Computed values

| Compound | Space group | Case | Functional | Remark | net magnetization [Bohr magnetons per atom] |
|---|---|---|---|---|---|
| ScCr2Te4 | C2/m | (110) surface, 11.3 Å film | r2SCAN | - | 1.00 |
| Fe9Al2In10 | C2, No. 5 | - | r2SCAN | - | 1.04 |
| MnAlSi(110) | I4mm, No. 107 | 10.6 Å thick film | optPBE-vdW | - | 0.26 |
| Sr2ZrMnO6 | Fm-3m | - | TASK | not the ground state | 0.30 |